Computed values

At the r2SCAN+U level, O6Pb2TiV (Pmm2, #25) shows a largest site-resolved magnetic moment of 0.71 μB, a saturation magnetization of 0.00 T and an energy by which FM order is favored over the best competing order of -14 meV per magnetic atom.